Calculated properties

Within r2SCAN meta-GGA, MgPd3Cu2 in P-3m1 (biaxially strained by +3% in the (10-10) plane) is found to have a calculated bandgap of 0.00 eV.
Ga4NAs2Bi in R3m was studied in AM05 (remark: doubtful: it includes the strain energy of another functional's geometry), where its ΔEf equals -0.02 eV per atom.